The band of the C-H stretch of CH bonded to two C and Ta (one mode per cell) at the reacting site after the step RuCp2 → Ru(C5H5)* + C5H5* on uncovered (110) face of tantalum (1.2 nm² per periodic cell) was studied in DFT-PBEsol (remark: not checked against measurements; the product may have lower forms), where its IR intensity per cell from the dynamic dipole normal to the surface equals 0.0 km/mol.
A Cu atom occupying a Mg lattice site (Cu_Mg) in MgO (#225) (charge +1, spin 1, about Oh symmetry, nucleus: Cu with 6 O at 2.03 Å, part of the defect and with the most spin) was studied in DD-PBE0 on HSE06 geometries, where its Voronoi spin population of the atom equals 1.078 electrons.
Within r²SCAN+rVV10, the band of the rock of CH3 bonded to Si (mixed with the antisymmetric Si-C stretch of CH3 bonded to Si; the lower in wavenumber of 2 such; 2 modes per cell) at the reacting site after the step O-H* + SiMe3(NMe2) → O-SiMe3* + HNMe2 on AlN(10-10), with one OH on each top Al and one H on each top N (0.9 nm² cell) (remark: the product may have lower forms) is found to have an intensity-weighted mean harmonic frequency of 749 cm^-1 and a harmonic vibrational frequency upon H-to-D isotopic substitution of 613 cm^-1.
wurtzite GaN with 4.17% Sr and 4.17% Ge on the cation sublattice (fully relaxed Ga44Sr2Ge2N48 supercell, one special quasi-random structure) was studied in DFT (LDA) (remark: not checked against measurements), where its electromechanical coupling coefficient k_t² equals 1.7 %.
a missing C atom near the SiO2/4H-SiC(1-100) interface (4H-SiC side of interface 2, depth 1.2 Å, site with 4 Si neighbors) was studied in HISS (remark: one site in one model; not converged with the cell's size; the same calculation in HSE06 missed its lab check), where its effective correlation energy U for defect charge q = +1 equals 0.29 eV.
the reaction of VOCl3 with HI to form VOCl2I and HCl in the gas phase was studied in transition-state theory with Eckart tunneling on CCSD(T)//ωB97X-D3(BJ) (remark: the same calculation in ωB97M-V missed its lab check on rates; its basis overbinds saddles with such heavy atoms, so the barrier is probably too low), where its log10 k_HPL at 100 °C (k in cm³/molecule/s) equals -22.6, its log10 k_HPL at 200 °C (k in cm³/molecule/s) equals -20.5, its log10 k_HPL at 300 °C (k in cm³/molecule/s) equals -19.2 and its log10 k_HPL at 400 °C (k in cm³/molecule/s) equals -18.2.
subsurface interstitial P under the stepped Ru(10-15) surface (1.0 P atoms/nm², most stable site 2.15 to 4.3 Å deep) was studied in RPBE on rescaled rev-vdW-DF2 geometries (remark: the same calculation in rev-vdW-DF2 missed its lab check on pure metals; metastable, as a structure with a displaced host atom lies over 1 eV lower), where its solution energy of phosphorus with respect to gaseous PH3 less 3/2 H2 (exothermic negative) equals 3.40 eV and its E_rel with respect to P_ads equals 5.87 eV.
Within DFT-r2SCAN, an O atom (bonded to 2 In and 2 Zn; 3.37 Å from the defect) at an O vacancy holding two H (charge 0; as two H on metals; the missing O was bonded to 4 In; nearest metals In at 2.2 Å, In at 2.3 Å, In at 2.4 Å, In at 2.8 Å and Zn at 3.0 Å) in amorphous indium gallium zinc oxide with an atomic ratio of In:Ga:Zn = 2:1:3 (remark: such values missed their lab check; a learned potential made the glass; the sign means little, as η is near 1) is found to have a ¹⁷O QCC (C_Q) of -1.59 MHz and an EFG tensor asymmetry of 0.95.
Within DFT-r2SCAN, an O atom (bonded to 4 In; 2.66 Å from the defect) at interstitial H (charge -1; as H on metal; nearest metals In at 1.9 Å, In at 1.9 Å, In at 2.4 Å, In at 3.1 Å and In at 3.2 Å) in amorphous In-Ga-O with In:Ga = 3:1 (remark: such values missed their lab check; a learned potential made the glass; usually not the lowest form at this charge; the sign means little, as η is near 1) is found to have a ¹⁷O QCC (C_Q) of -1.72 MHz and an EFG tensor asymmetry of 0.94.
the gas-phase abstraction pathway from HfF4 + SiCl3 to HfF3 + SiCl3F was studied in ωB97X-D3(BJ), where its ΔrS(298 K, 1 bar) equals 3.5 J/(mol K) and its zero-point energy correction to the reaction enthalpy equals 2.3 kJ/mol.
Within optB88-vdW//rev-vdW-DF2, N2 adsorbed on Mo(110) precovered with 1.1 PhMe per nm² (slab cell with a surface area of 1.75 nm²) (remark: the same calculation in rev-vdW-DF2 missed its lab check on clean surfaces) is found to have an energy of adsorption (negative = exothermic) of -1.51 eV.
Within harmonic transition-state theory on rev-vdW-DF2, the dissociation of Ti(cyclo[CCHCHCHCHCH])* into Ti* and cyclo[CCHCHCHCHCH]* on the Si/Ti-terminated Ti5Si3(0001) surface (remark: this method missed its lab check on barriers; the program warned about an electronic state; no saddle, and the path may rise further) is found to have a log10 of the forward rate constant in s⁻¹ at 200 °C of 2.5, a log10 of the forward rate constant in s⁻¹ at 300 °C of 4.4, a log10 of the forward rate constant in s⁻¹ at 400 °C of 5.8 and a log10 kb (s⁻¹ per site, unit coverages) at 300 °C of 7.7.
Within binary-encounter-Bethe (BEB) theory on G0W0 levels//ωB97X-D3(BJ), gaseous Zn(allyl)Cl (name: (allyl)chlorozinc) (remark: not checked against measurements) is found to have a total ionization cross section at an incident electron energy of 70 eV of 14.2 Å², a total ionization cross section at an incident electron energy of 100 eV of 13.9 Å², a total ionization cross section at an incident electron energy of 200 eV of 11.3 Å², a total ionization cross section at an incident electron energy of 500 eV of 6.97 Å² and a total ionization cross section at an incident electron energy of 1000 eV of 4.36 Å².
Within LAK on r²SCAN geometries, an H on metal at an O vacancy holding two H (charge +2) in amorphous In-Ga-Zn oxide (In:Ga:Zn = 1:1:4) (remark: such values missed their lab check, which had only other elements; a learned potential made the glass; some sites aren't minima in HSE06) is found to have a site-averaged ²H NMR quadrupolar coupling magnitude C_Q (6 sites) of 0.051 MHz, a smallest absolute ²H quadrupole coupling constant C_Q among 6 sites of 0.041 MHz, a ²H nuclear quadrupole coupling constant C_Q (absolute value, maximum over 6 sites) of 0.065 MHz and a variability (1 SD) in the magnitude of the ²H QCC (C_Q) across 6 sites of 0.010 MHz.
Within DFT-r2SCAN, an O atom (bonded to 3 Ga; 3.85 Å from the defect) at interstitial H (charge -1; as a hydroxyl; nearest metals Ga at 2.3 Å, Ga at 2.6 Å, Ga at 2.7 Å, Zn at 3.0 Å and Ga at 3.2 Å) in amorphous Ga-Zn-O with Ga:Zn = 5:1 (remark: not checked against measurements; a learned potential made the glass; metals trap two of the electrons; includes a lasting rearrangement of the glass; without the cell's charged background, about 0.2 eV higher per unit of positive charge; with the core hole its sign may differ) is found to have an initial-state O 1s core-level shift (CLS) from the mean O binding energy in the defect-free film of 0.10 eV and a defect-induced initial-state shift in the O 1s binding energy of the same atom of -0.26 eV.
Within DD-PBE0, O_i in a-In-Ga-O (In:Ga = 2:1) (remark: a learned potential made the glass; not checked against measurements; it may sooner change its charge at some sites; a lower hop is often missed) is found to have a standard deviation over sites of the lowest single-hop barrier (charge -2, the spare oxide ion moves on) of 0.30 eV.
SiH(NMe2)3 adsorbed on hydroxylated rutile SnO2(110), with 4.7 terminal OH and 4.7 bridging OH per nm² (coverage 0.78 per nm², intact) was studied in HSE06-D3//r²SCAN+rVV10 (remark: not checked against measurements; depends on the slab's thickness; at best metastable, as a reacted form is lower in r2SCAN+rVV10), where its adsorption energy, defined as E(adsorbate/surface) − E(surface) − E(free adsorbate) equals -0.81 eV.
Within B2GP-PLYP-D3(BJ)//ωB97X-D3(BJ), gaseous Mg(EtCp)F (name: (ethylcyclopentadienyl)fluoromagnesium) (remark: not checked against measurements) is found to have a vertical IE of 8.78 eV, an IP_ad of 8.40 eV, an adiabatic electron affinity of 0.18 eV and a vertical electron detachment energy of the anion of 0.92 eV.
A gain peak (mostly the O-H stretch of weakly hydrogen-bonded OH bonded to Si) in the infrared difference spectrum (after less before, reacting groups only, field normal to the surface, 20 cm-1 line width) of the step O-MoCl4* + H2S → O-MoCl3(SH)* + HCl (earlier: MoCl5 binds at O-H and loses Cl as HCl) on α-cristobalite SiO2(101) slab bearing 4.9 single silanols (≡Si-OH) per square nanometer of surface (1.6 nm² per periodic cell) was studied in r²SCAN+rVV10 (remark: not checked against measurements; the product may have lower forms), where its IR intensity gained per cell (single-line equivalent at equal height) equals 13 km/mol.
Within r²SCAN on HSE06 geometries, Zn at an interstitial site (Zn_i) in zincblende Si0.5Ge0.5 (#216) (an ordered alloy, charge +1, spin 1/2, about Td symmetry, nucleus: Zn with 4 Si at 2.50 Å and 6 Ge at 2.83 Å, part of the defect and with the most spin) (remark: the isotropic part lacks core polarization) is found to have a ⁶⁷Zn isotropic hyperfine interaction A_iso of 774 MHz and a ⁶⁷Zn dipolar hyperfine coupling T (A∥ = a_iso + 2T) of 0.00 MHz.
the reactant complex of the gas-phase protolysis Hf(N(CH3)2)3Cp + HCOOH → Hf(N(CH3)2)3(HCOO) + CpH (multiplicity = 1) was studied in ωB97X-D3(BJ), where its entropy change from the isolated reactants at 298 K and 1 bar equals -180.5 J/(mol K), its length of the additional N-H bond between the two reactants equals 1.53 Å, its Mayer bond order (MBO) of the additional N–H bond linking the reactants equals 0.22 and its total Hirshfeld charge of the reactant 1 fragment equals 0.16 e.
polar orthorhombic (Pca21) Hf0.5Zr0.5O2 with Si on 3.12% of the cation sites and uncompensated vacancies on 3.12% of the O sites (stress-free, one quasi-random Zr16Hf15SiO62 cell, uniform polarization reversal through the tetragonal structure) was studied in r²SCAN+rVV10 (remark: not checked against measurements), where its ferroelectric switching barrier equals 39.5 meV per formula unit, its energy of the polarization-reversed state with respect to the starting state, for a fixed dopant arrangement equals 18.4 meV per formula unit and its half the switched polarization along c equals 51.5 μC/cm².
Within DFT-HSE06, a W atom occupying a Hf lattice site (W_Hf) in ferroelectric orthorhombic HfO2 (charge 0, spin 1, about C1 symmetry, nucleus: Hf with 7 O at 2.03 to 2.25 Å, 3.48 Å from the atom with the most spin) (remark: the electron may be partly the host's own) is found to have a Voronoi spin population of the atom of 0.003 electrons and a d-orbital spin population in the atom's PAW sphere of 0.002 electrons.
the reaction Si2Cl6* → 2 SiCl3* on Ni/Si-terminated NiSi(111) precovered with 5.2 Cl per nm² (slab cell with a surface area of 1.16 nm²) was studied in harmonic transition-state theory on RPBE//rev-vdW-DF2 (remark: the search may have missed a lower arrangement of the layer; only an estimate, as no saddle converged; may be too fast, as any rise to the separated fragments isn't counted; the reactant is unbound in this method, so this means little), where its log10 of the forward rate constant in s⁻¹ at 200 °C equals -29.9, its log10 of the forward rate constant in s⁻¹ at 300 °C equals -22.7 and its log10 of the forward rate constant in s⁻¹ at 400 °C equals -17.6.
Within DFT-HSE06, interstitial H near the interface of Al2O3 on In-terminated InAs(001) (4.5 Å into the amorphous Al2O3 from interface 2, the lower cation-terminated (001) face of InAs against Al2O3, bonded to 1 O at charge +1, bonded to 2 Al at charge -1) (remark: one site in one model; its depth differs with its charge) is found to have a total spin magnetization in charge state -1 of 0.00 μ_B, a nearest-neighbor distance of the H atom, to Al, charge state -1 of 1.765 Å and an IAO partial charge on H (charge state -1) of -0.26 e.
Within HSE06 ΔSCF on r²SCAN+rVV10 geometries, a C atom (bonded to 3 H and O) of intact adsorbed MeOH on a-Si3N4 terminated by F (4.3 nm⁻²) and NH (4.3 nm⁻²) (surface coverage 0.86 nm⁻²) (remark: its lab check passed, but had no case like this; one small patch, and a learned potential made the glass; the surface is metastable, as it has a lower form) is found to have an EB(C 1s) (adsorbate-free surface E_vac = 0, calibrated to one experimental line) of 292.24 eV.
SnSSe over PtSe2 (Se, Sn and S planes from the bottom up) under AbC AcB-to-AbC BaC sliding (stacking written from the bottom layer up, anion sites capitalized, lattice mismatch fully accommodated by strain) was studied in r²SCAN+rVV10 (remark: not checked against measurements), where its lattice parameter equals 3.711 Å, its biaxial strain Δa/a0 of the PtSe2 sheet equals 0.63 %, its biaxial strain of the SnSSe (Se-Sn-S from the bottom) layer equals -0.69 %, its magnitude of ΔV across a lone SnSSe layer on this lattice equals 0.303 V, its change in the electrostatic potential jump, upper minus lower vacuum equals -160.1 mV and its switchable 2D polarization (half the absolute change in out-of-plane dipole moment per unit area) equals 0.709 pC/m.
Within DD-RSH-CAM, Ce on Hf's site in HfZrO4 (P-1) (an ordered alloy) (remark: this charge state isn't settled) is found to have a r_min(Ce–O), charge state q = +2 of 2.11 Å and a cerium displacement from the lattice site in the +2 charge state of 0.15 Å.
Si-O bond breaking by acid hydrolysis (H3O⁺, aqueous) in the Si(OSiH3)(OH)2-OH cluster model of SiO2 (with 3 extra explicit water molecules and 1 M etchant, via an associative route) was studied in LC-ωPBE-D3(BJ)/SMD//B3LYP-D4 (remark: this method missed its lab check; probably too high, as the hydronium must stay beside the bond), where its Gibbs energy of activation at 25 °C taken as the largest increase from the reactants or any preceding minimum equals 72.7 kJ/mol and its log10 of the Eyring rate constant per bond (s⁻¹) at 25 °C and 1 M etchant equals 0.1.
SiHCl2 adsorbed on Ni-terminated δ-Ni2Si(100) (axes b < a < c) precovered with 13.4 Si per nm² (1.05 nm² cell) was studied in rev-vdW-DF2 (remark: the surface itself rearranges), where its net adsorbate charge (Bader partitioning of the electron density) equals -0.15 e, its work function change upon adsorption, ΔΦ equals 0.07 eV and its largest harmonic frequency of the adsorbed species equals 2159 cm^-1.
Within DFT-HSE06, the O-Be pair (O_As–Be_Ga) in zincblende GaAs (#216) (charge -1, spin 1/2, about Cs symmetry, nucleus: Ga with 4 As at 2.45 to 2.46 Å, 4.05 Å from the atom with the most spin, mean of 2 alike) (remark: this charge is never the stable one; the isotropic part lacks core polarization) is found to have a ⁶⁹Ga principal hyperfine coupling constant (smallest in magnitude) of 131 MHz, a middle principal value of A(⁶⁹Ga) by magnitude of 133 MHz and a ⁶⁹Ga A-tensor eigenvalue of largest magnitude of 149 MHz.
Within r²SCAN+rVV10, a lone Zn ad-atom on Cu(110) is found to have an energy change on swapping places with a surface atom of 0.048 eV.